Computed values

CAM-B3LYP predicts that SrCaF4 in R-3m has a calculated CAM-B3LYP band gap of 12.15 eV.

CAM-B3LYP gives Rb₃YF₆ in P2₁/c a calculated CAM-B3LYP band gap of 11.52 eV.